{"formula": "MoNbTe8V2", "sg": "Pmm2, #25", "case": "tin substituting for vanadium (Sn_V) (site 1 of 2), 1 in 4", "xc": "PBEsol+DMFT", "max. long-lived d moment (PM state) [μB]": 1.332, "largest instantaneous d-shell magnetic moment [μB]": 2.237}
{"formula": "FePt3", "sg": "P63/mmc, #194", "case": "(10-10) surface plane, 9.5 Å film", "xc": "PBEsol+DMFT", "max. long-lived d moment (PM state) [μB]": 2.966, "largest instantaneous d-shell magnetic moment [μB]": 3.100}
{"formula": "CoNi2Ru3", "sg": "Cm, #8", "case": "(010) surface plane, 3.9 Å film", "xc": "PBEsol+DMFT", "max. long-lived d moment (PM state) [μB]": 1.316, "largest instantaneous d-shell magnetic moment [μB]": 1.802, "m*/m_band": 2.114}
{"formula": "C5CrTaTi3", "sg": "R3m, #160", "case": "tungsten substituting for chromium (WCr), 1 in 4", "xc": "PBEsol+DMFT", "max. long-lived d moment (PM state) [μB]": 1.132, "largest instantaneous d-shell magnetic moment [μB]": 2.160}
{"formula": "Fe4Ge", "sg": "I4/m, #87", "xc": "PBEsol+DMFT", "max. long-lived d moment (PM state) [μB]": 1.501, "largest instantaneous d-shell magnetic moment [μB]": 2.183}
{"formula": "MnFeAs", "sg": "P-62m", "case": "P substituting for As (next to 6 Fe and 3 Mn), 1 in 9", "xc": "PBEsol+DMFT", "max. long-lived d moment (PM state) [μB]": 3.003, "largest instantaneous d-shell magnetic moment [μB]": 3.267}
{"formula": "Sc5Ni2Bi", "sg": "I4/mcm", "case": "neutral Ni vacancy, 32-atom cell", "xc": "PBEsol+DMFT", "max. long-lived d moment (PM state) [μB]": 0.041, "largest instantaneous d-shell magnetic moment [μB]": 1.033}
{"formula": "γ-TiAl", "sg": "P4/mmm", "case": "Ge substituting for Al, 1 in 16", "xc": "PBEsol+DMFT", "max. long-lived d moment (PM state) [μB]": 0.283, "largest instantaneous d-shell magnetic moment [μB]": 1.659}
{"formula": "Mn3ZnF8", "sg": "C222", "xc": "PBEsol+DMFT", "remark": "not the ground state", "max. long-lived d moment (PM state) [μB]": 4.925, "largest instantaneous d-shell magnetic moment [μB]": 4.932}
{"formula": "CuO8P2Zn2", "sg": "P-1, #2", "case": "neutral oxygen-site vacancy (VO) (site 3 of 4), 26-atom cell", "xc": "PBEsol+DMFT", "max. long-lived d moment (PM state) [μB]": 0.741, "largest instantaneous d-shell magnetic moment [μB]": 0.947}
{"formula": "cubic perovskite BaMoO3", "case": "germanium substituting for molybdenum (GeMo), 25% Ge", "xc": "PBEsol+DMFT", "max. long-lived d moment (PM state) [μB]": 0.807, "largest instantaneous d-shell magnetic moment [μB]": 1.865}
{"formula": "NbVIr2", "sg": "P4/mmm", "xc": "PBEsol+DMFT", "max. long-lived d moment (PM state) [μB]": 0.469, "largest instantaneous d-shell magnetic moment [μB]": 1.925, "m*/m_band": 1.266}
{"formula": "InNi2Y", "sg": "P63/mmc, #194", "xc": "PBEsol+DMFT", "max. long-lived d moment (PM state) [μB]": 0.059, "largest instantaneous d-shell magnetic moment [μB]": 0.982}
{"formula": "rhombohedral CuLaO3", "case": "sodium substituting for lanthanum (NaLa), 1 in 8", "xc": "PBEsol+DMFT", "max. long-lived d moment (PM state) [μB]": 0.052, "largest instantaneous d-shell magnetic moment [μB]": 0.933}
{"formula": "TiAg2", "sg": "P4/nmm", "xc": "PBEsol+DMFT", "max. long-lived d moment (PM state) [μB]": 0.117, "largest instantaneous d-shell magnetic moment [μB]": 1.673, "m*/m_band": 1.121}
{"formula": "InO4Pd2", "sg": "C2/c, #15", "case": "zinc substituting for indium (ZnIn), 1 in 4", "xc": "PBEsol+DMFT", "max. long-lived d moment (PM state) [μB]": 0.082, "largest instantaneous d-shell magnetic moment [μB]": 1.065}
{"formula": "F5LaMn", "sg": "C2/c, #15", "case": "chromium substituting for manganese (CrMn), 1 in 4", "xc": "PBEsol+DMFT", "remark": "not the ground state", "max. long-lived d moment (PM state) [μB]": 4.918, "largest instantaneous d-shell magnetic moment [μB]": 4.926}
{"formula": "AgIn2Ni", "sg": "Imm2, #44", "xc": "PBEsol+DMFT", "max. long-lived d moment (PM state) [μB]": 0.047, "largest instantaneous d-shell magnetic moment [μB]": 0.940, "m*/m_band": 1.147}
{"formula": "MgCoAs", "sg": "Pnma", "case": "(110) surface, 6.7 Å film", "xc": "PBEsol+DMFT", "max. long-lived d moment (PM state) [μB]": 0.871, "largest instantaneous d-shell magnetic moment [μB]": 1.474, "m*/m_band": 1.970}
{"formula": "Cr3N2", "sg": "R-3c, #167", "case": "neutral carbon in an interstitial position (C_i), 40-atom cell", "xc": "PBEsol+DMFT", "max. long-lived d moment (PM state) [μB]": 0.412, "largest instantaneous d-shell magnetic moment [μB]": 2.003}
{"formula": "Fe5Ir", "sg": "Cmmm, #65", "case": "(100) surface plane, 6.1 Å film", "xc": "PBEsol+DMFT", "max. long-lived d moment (PM state) [μB]": 2.440, "largest instantaneous d-shell magnetic moment [μB]": 2.718}
{"formula": "Ca3CrN3", "sg": "Cmcm, #63", "case": "(001) surface plane, 7.5 Å film", "xc": "PBEsol+DMFT", "max. long-lived d moment (PM state) [μB]": 1.876, "largest instantaneous d-shell magnetic moment [μB]": 2.393}
{"formula": "FeLaRuSi2", "sg": "I-4m2, #119", "case": "(100) surface plane, 6.2 Å film", "xc": "PBEsol+DMFT", "max. long-lived d moment (PM state) [μB]": 1.836, "largest instantaneous d-shell magnetic moment [μB]": 2.272}
{"formula": "CoCu2Pt", "sg": "I-4m2, #119", "xc": "PBEsol+DMFT", "max. long-lived d moment (PM state) [μB]": 1.674, "largest instantaneous d-shell magnetic moment [μB]": 1.883}
{"formula": "CrN3TiZr", "sg": "I4mm, #107", "xc": "PBEsol+DMFT", "max. long-lived d moment (PM state) [μB]": 2.306, "largest instantaneous d-shell magnetic moment [μB]": 2.759}
{"formula": "O5RuW", "sg": "Pmma, #51", "case": "(100) surface plane, 7.7 Å film", "xc": "PBEsol+DMFT", "max. long-lived d moment (PM state) [μB]": 0.301, "largest instantaneous d-shell magnetic moment [μB]": 1.589, "m*/m_band": 1.238}
{"formula": "Ba3Ti2MnO9", "sg": "P-3m1", "case": "neutral O vacancy (next to 1 Mn and 1 Ti), 30-atom cell", "xc": "PBEsol+DMFT", "max. long-lived d moment (PM state) [μB]": 3.845, "largest instantaneous d-shell magnetic moment [μB]": 3.936}
{"formula": "BClCuH4O4", "sg": "P4/n, #85", "case": "neutral chlorine-on-copper antisite (ClCu), 44-atom cell", "xc": "PBEsol+DMFT", "max. long-lived d moment (PM state) [μB]": 0.904, "largest instantaneous d-shell magnetic moment [μB]": 0.956}
{"formula": "CoCs3H6", "sg": "Fm-3m, #225", "xc": "PBEsol+DMFT", "max. long-lived d moment (PM state) [μB]": 0.037, "largest instantaneous d-shell magnetic moment [μB]": 1.192}
{"formula": "Fe2Ir", "sg": "C2/m, #12", "case": "(100) surface plane, 4.2 Å film", "xc": "PBEsol+DMFT", "max. long-lived d moment (PM state) [μB]": 2.731, "largest instantaneous d-shell magnetic moment [μB]": 2.902}
{"formula": "Cu2FeGaS4", "sg": "C2, #5", "xc": "PBEsol+DMFT", "max. long-lived d moment (PM state) [μB]": 3.227, "largest instantaneous d-shell magnetic moment [μB]": 3.328}
{"formula": "HfMnPd14", "sg": "P4/mmm, #123", "xc": "PBEsol+DMFT", "remark": "doubtful: differences from other cells or methods may come from unequal k-meshes, smearings or other settings", "max. long-lived d moment (PM state) [μB]": 3.934, "largest instantaneous d-shell magnetic moment [μB]": 4.018}